Simulation summary

Formula & Symmetry & Case & Method & Remark & Result \\
\hline
the gas-phase protolysis Rh(C2H4)2(acac) + CH3OH → Rh(C2H4)2(CH3O) + Hacac & - & Hacac: acetylacetone (enol), acac: acetylacetonate & PBE0-D3(BJ)//ωB97X-D3(BJ) & the same calculation in ωB97M-V missed its lab check on transition metals' reaction enthalpies & ΔH$_{rxn}$ at 298 K 123.7 kJ mol⁻¹ \\
Au(111) with 7.7 F per nm² on its terrace & - & etch step *AuF + *F → AuF2(g) (the Au is an adatom, and takes F from the terrace), 1.16 nm² cell & r2SCAN+rVV10 & the initial surface has a lower form; the open-shell product is less sure & ZPE correction to the reaction energy toward the non-interacting products 0.00 eV \\
free pair of neutral indium and tin atoms & - & unrestricted formalism, lowest electronic state obtained & scalar-relativistic LDA & unlike r2SCAN's & excess of α over β electrons at an interatomic distance of 0.5 Å 3; excess of α over β electrons at an interatomic distance of 2.2 Å 1 \\
amorphous In-Ga-Zn oxide (In:Ga:Zn = 2:1:1) & - & In atom (bonded to 6 O at 2.11 to 2.21 Å), defect-free, quenched sample 5 & r²SCAN & such values missed their lab check, which had only other elements; a learned potential made the glass & ¹¹⁵In C_Q 114 MHz; EFG tensor asymmetry 0.44 \\
α-Si3N4 & P31c & In on Si's site, on the 6c site with 4 N neighbours at a mean 1.74 Å & DD-RSH-CAM & - & shortest In–N bond length, q = -3 2.24 Å; off-centre displacement of the In atom at charge -3 1.96 Å \\
Ge(100)-(2×1) surface made up of H–Ge–Ge–SH dimers with all SH groups on one side of the row & - & band of the Ge-S stretch of SH bonded to Ge (mixed with the motion of the slab's own bonds; 4 modes per cell), cell area 1.3 nm² & r2SCAN+rVV10 & - & intensity-weighted band centre (harmonic) 382 cm-1; harmonic frequency with H replaced by D 373 cm-1 \\
gas-phase dissociative electron attachment e⁻ + HfF4(NCMe) → HfF3(NCMe) + F⁻ & - & NCMe: acetonitrile & r2SCAN-D4//ωB97X-D3(BJ) & not checked against measurements & thermochemical threshold E$_{th}$(0 K) 3.04 eV \\
TiC & Fm$\bar{3}$m & O randomly substituted for C, 6% of C sites, equivalent to 2.9 per 100 total lattice sites, no thermal vibrations, isotropic average & PBEsol + Kubo-Greenwood & not checked against measurements; over 15% unsure, as the sampled cells differ; the extrapolation to zero broadening is over 20% unsure; may be somewhat high, as the method gives the perfect crystal a resistivity too & residual resistivity ρ$_{0}$ 39.5 μΩ-cm; residual resistivity per unit defect concentration 14 μΩ cm per % of sites \\
gas-phase reaction Sn(NEtMe)4 + NH3 → Sn(NH2)(NEtMe)3 + HNEtMe & - & - & ωB97M-V//PBE0-D3(BJ) & not checked against measurements & enthalpy of reaction at 298 K -0.8 kJ mol⁻¹; reaction Gibbs free energy at 298 K and 1 bar -12 kJ mol⁻¹; reaction Gibbs free energy at 500 K and 1 bar -22 kJ mol⁻¹; reaction Gibbs free energy at 700 K and 1 bar -32 kJ mol⁻¹ \\
the gas-phase reaction VEt4 + NH3 → VEt3(NH2) + C2H6 & - & - & ωB97M-V//PBE0-D3(BJ) in PySCF & not checked against measurements; the barrier from the reactants' complex may be much higher & enthalpy of activation, ΔH‡, at T = 298 K for a single step, with separated reactants as the zero of enthalpy 73.1 kJ mol⁻¹ \\
cubic Y$_{2}$O$_{3}$ & - & B-vacancy pair (B$_{Y}$–V$_{Y}$), most stable configuration on the diffusion path & r²SCAN & a rival form or path lies close; an unsure charge correction; not checked against measurements & V$_{rel}$ (q = -3, E$_{F}$ = VBM) 7.3 Å^3; trace of the relaxation volume tensor for q = -3, E$_{F}$ at the CBM -5.7 Å^3 \\
first-order saddle point on the gas-phase ligand-exchange pathway from TiF$_{4}$ + Al(C$_{2}$H$_{5}$)$_{3}$ to Ti(C$_{2}$H$_{5}$)F$_{3}$ + Al(C$_{2}$H$_{5}$)$_{2}$F & - & singlet pathway, elementary step 2 of 2 & ωB97X-D3(BJ) & - & imaginary frequency magnitude 53 cm-1; Σq_Hirshfeld (atoms of reactant 1) -0.29 e \\
reaction Si(CH3)2(OCH(CH2N(CH3)2)(CH3))* → dmap* + Si(CH3)2* on Cu(111) & - & dmap: 1-dimethylamino-2-propoxide & rev-vdW-DF2 & this method missed its lab check & barrier height from the adsorbed reactant to the transition state 1.14 eV \\
Al adatom on freestanding h-BN monolayer with a one-ring, six-atom pore, 6 rim atoms each bonded to one H & - & at the saddle point for penetration through the sheet & r2SCAN+rVV10 & - & closest Al–N distance 2.32 Å; sheet distortion energy (E$_{dist}$) 1.84 eV \\
T-phase (P42/nmc) Hf$_{0.5}$Zr$_{0.5}$O$_{2}$ (100) film with 8 layers of metal ions and vacuum on both sides & - & 1 H$_{2}$O adsorbed on each side of the slab per 37 Å² cell, Hf and Zr on alternating planes, indexed to a 3.6 × 3.6 × 5.2 Å bulk cell & LDA on r2SCAN+rVV10 geometries & not checked against measurements & energy of the parent bulk crystal relative to the bulk monoclinic (P21/c) phase 84.5 meV per cation \\
the Σ3 (110)/(114)[1-10] asymmetric tilt grain boundary in diamond-cubic Si & - & - & GGA-PBEsol & from thin grains and few k-points, so it can be tenths of an eV off; may depend on the cell's size & highest occupied state energy referenced to the bulk valence-band maximum 0.04 eV; lowest unoccupied level minus the bulk CBM -0.06 eV \\
gaseous YI3 & - & name: yttrium triiodide & r2SCAN-D4//ωB97X-D3(BJ) & not checked against measurements & vertical ionization potential 8.96 eV; adiabatic IE 8.85 eV; adiabatic electron affinity E$_{ea}$ 1.95 eV \\
Tl & Fm-3m & - & PBEsol + Boltzmann transport with electron-phonon scattering & the same calculation in r2SCAN missed its lab check on Hall coefficients for a constant mean free path; the lattice has imaginary phonons at 295 K in one or more functionals; may not be converged; the phonons aren't converged & normal Hall coefficient at 295 K (low field, negative for n-type conduction) 0.069 ×10⁻¹⁰ m³/C; Hall mobility limited by electron-phonon scattering at T = 295 K 0.33 cm2/V·s \\
a-InGaZnO (In:Ga:Zn = 1:1:4) & - & O atom (neighbours Ga at 1.84 Å (which has 4 O), Zn at 1.91 Å (4 O), Zn at 1.94 Å (4 O)), defect-free quenched configuration #4 & HSE06 ΔSCF on r2SCAN geometries & not checked against measurements; a learned potential made the glass & core-electron binding energy shift ΔCEBE of O 1s from the O mean in the defect-free film -0.22 eV \\
polar orthorhombic (Pca21) ZrO$_{2}$ with Ti on 6.25% of the cation sites & - & in-plane lattice fixed to the polar phase's (111) plane at +1% biaxial strain, most stable orientation of this phase, one Zr$_{30}$Ti$_{2}$O$_{64}$ special quasirandom structure & DFT-LDA & not checked against measurements & energy relative to the polar o-phase (Pca2_1) film 0.0 meV per formula unit \\
one Au atom on free-standing graphene with a single C vacancy whose 3 rim atoms are replaced by N & - & at the transition state for passing through & r2SCAN+rVV10 & - & normal distance to the central plane of the 2D layer 1.16 Å; atoms-in-molecules (AIM) charge on Au 0.53 e; Hirshfeld moment on Au 0.00 μB; total magnetization 0 μB; closest Au–N distance 1.90 Å; sheet distortion energy (E$_{dist}$) 4.86 eV \\
amorphous Ga-Zn-O with Ga:Zn = 1:5 & - & Zn atom (bonded to 4 O; 3.30 Å from the defect) at an O vacancy holding one H (charge -1; as H on metal; the missing O was bonded to 2 Ga and 1 Zn; nearest metals Ga at 1.7 Å, Zn at 1.8 Å, Ga at 2.5 Å, Zn at 3.1 Å and Zn at 3.3 Å) & r²SCAN & such values missed their lab check; a learned potential made the glass; metals trap two of the electrons, and in HSE06 such forms are almost never as stable as charge +1 & C_Q(⁶⁷Zn) -9.8 MHz; EFG tensor asymmetry 0.42 \\
4L MoSe$_{2}$ (AbA/BcB/CbC/BaB) & - & stacking listed bottom to top, anions in uppercase & HSE06 on r2SCAN+rVV10 geometries & not checked against measurements & calculated VBM–CBM gap 1.54 eV \\
surface reaction SiBr$_{2}$(a) → SiBr(a) + Br(a) on the Si termination of hexagonal MoSi$_{2}$(10$\bar{1}$1) & - & - & harmonic transition-state theory on r2SCAN+rVV10//rev-vdW-DF2 & the same calculation in rev-vdW-DF2 missed its lab check on barriers; the surface itself rearranges & log10 of the reverse reaction rate per site in s⁻¹ at unit coverages and 300 °C 4.5 \\